Computed values

Calculations on AgCu2Al2In2 (Amm2) with r²SCAN (remark: doubtful: the cell and its end members may not have kept one structure) yield an energy of mixing from AgCu2Al4 and AgCu2In4 in the I4mm structure of 78.85 meV/atom.